With r2SCAN+rVV10, we obtain for C9H7N5 (#2) a hole mass (along b) of 2.1 m_e, a hole mass (at 26° from the normal to the bc plane) of 6.8 m_e and a hole mass (at 13° from [1−11]) of 19 m_e. Calculations on KCeCuTe3 (Cmcm) with r2SCAN+rVV10 yield a hole mass (along a) of 0.57 m_e, a hole mass (along c) of 2.7 m_e and a hole mass (along b) of 17 m_e. Calculations on Ta2O5 (#10) with r2SCAN yield a hole mass (along b) of 1.2 m_e and a hole mass (along a) of 2.7 m_e. Calculations on Zn2FeAl3O8 (#166) with r2SCAN+U yield a hole mass (in the ab plane) of 5.0 m_e and a hole mass (along c) of 26 m_e. With r2SCAN+rVV10, we obtain for Ca2ZnBiAs (#11) a hole mass (along b) of 0.053 m_e, a hole mass (at 7° from a) of 0.58 m_e and a hole mass (at 7° from the normal to the ab plane) of 0.69 m_e. With r2SCAN+rVV10, we obtain for NaCaSmBr6 (P-31c) a hole mass (in the ab plane) of 5.5 m_e and a hole mass (along c) of 0.73 m_e. With r2SCAN+rVV10, we obtain for C6H4Cu2N2S2 (#40) a hole mass (along a) of 0.62 m_e, a hole mass (along b) of 1.8 m_e and a hole mass (along c) of 3.3 m_e. With r2SCAN, we obtain for Na3VO4·3H2O (#146) a hole mass (in the ab plane) of 11 m_e and a hole mass (along c) of 16 m_e. Calculations on KSF5 (Cc) with r2SCAN yield a hole mass (at 19° from [10−1]) of 10 m_e, a hole mass (at 10° from [101]) of 15 m_e and a hole mass (along b) of 17 m_e. Calculations on C7H9NO4S (#2) with r2SCAN+rVV10 yield a hole mass (at 10° from c) of 2.2 m_e, a hole mass (at 14° from the normal to the ac plane) of 11 m_e and a hole mass (at 6° from the normal to the bc plane) of 17 m_e. Calculations on CeCu2NpO2S2 (#99) with r2SCAN yield a hole mass (in the ab plane) of 14 m_e. Calculations on KAgZrTe3 (#11) with r2SCAN+rVV10 yield a hole mass (along b) of 0.18 m_e, a hole mass (along [101]) of 0.96 m_e and a hole mass (at 15° from [10−1]) of 4.5 m_e. With r2SCAN, we obtain for ordered Sc0.125Al0.875N (#8) a hole mass (at 10° from a) of 1.7 m_e, a hole mass (at 10° from the normal to the ab plane) of 5.2 m_e and a hole mass (along b) of 6.7 m_e. With r2SCAN, we obtain for K2PaNpN4 (P2/m) a hole mass (along a) of 5.3 m_e and a hole mass (along b) of 8.4 m_e. With r2SCAN+rVV10, we obtain for K4Nb2OS10 (#29) a hole mass (along b) of 2.9 m_e, a hole mass (along c) of 7.8 m_e and a hole mass (along a) of 33 m_e. Calculations on Ca4SbBr5 (#12) with r2SCAN+rVV10 yield a hole mass (along b) of 0.24 m_e, a hole mass (at 9° from c) of 4.7 m_e and a hole mass (at 9° from the normal to the bc plane) of 12 m_e. Calculations on Ba2GaAlTe5 (#36) with r2SCAN+rVV10 yield a hole mass (along a) of 0.26 m_e, a hole mass (along c) of 1.3 m_e and a hole mass (along b) of 2.0 m_e. Calculations on Li2PbPdCl8 (#2) with r2SCAN+rVV10 yield a hole mass (at 4° from [1−10]) of 1.8 m_e, a hole mass (at 13° from [11−1]) of 4.7 m_e and a hole mass (at 12° from [101]) of 6.3 m_e. Calculations on Rb4Ag2BiAs (Amm2) with r2SCAN+rVV10 yield a hole mass (along c) of 2.2 m_e, a hole mass (along a) of 3.1 m_e and a hole mass (along b) of 8.4 m_e. Calculations on LiAcOTe (#129) with r2SCAN yield a hole mass (in the ab plane) of 0.48 m_e and a hole mass (along c) of 2.1 m_e. With r2SCAN, we obtain for Cs2RbTlF4 (#10) a hole mass (along b) of 1.7 m_e, a hole mass (along [10−1]) of 3.0 m_e and a hole mass (along [101]) of 9.0 m_e. Calculations on Pm6IrO12 (#148) with r2SCAN yield a hole mass (in the ab plane) of 5.1 m_e and a hole mass (along c) of 8.2 m_e. Calculations on BaAg2TiS4 (#23) with r2SCAN yield a hole mass (along c) of 0.25 m_e, a hole mass (along a) of 0.50 m_e and a hole mass (along b) of 0.57 m_e. With r2SCAN+U+rVV10, we obtain for KInVCl6 (P-31c) a hole mass (in the ab plane) of 31 m_e. Calculations on Li6CuCl8 (I4/mmm) with r2SCAN yield a hole mass (in the ab plane) of 1.8 m_e. Calculations on Rb2XeF8 (#44) with r2SCAN yield a hole mass (along a) of 3.6 m_e, a hole mass (along c) of 32 m_e and a hole mass (along b) of 38 m_e. With r2SCAN+rVV10, we obtain for RbHfSe3 (#12) a hole mass (along b) of 0.36 m_e and a hole mass (at 24° from the normal to the ab plane) of 0.50 m_e. Calculations on PmPuBr5 (#11) with r2SCAN+rVV10 yield a hole mass (along b) of 4.3 m_e, a hole mass (normal to the bc plane) of 13 m_e and a hole mass (along c) of 28 m_e. Calculations on Na3HoTm2S6 (#12) with r2SCAN yield a hole mass (along a) of 0.68 m_e, a hole mass (along b) of 0.69 m_e and a hole mass (normal to the ab plane) of 3.6 m_e. With r2SCAN, we obtain for YAgSeS (P21) a hole mass (along b) of 0.51 m_e, a hole mass (at 26° from the normal to the bc plane) of 0.64 m_e and a hole mass (at 6° from [10−1]) of 0.74 m_e. With r2SCAN+U, we obtain for CsBa2Mn2F11 (#139) a hole mass (in the ab plane) of 12 m_e. With r2SCAN+U, we obtain for YTi(PO4)2 (#5) a hole mass (along b) of 3.8 m_e and a hole mass (along c) of 6.5 m_e.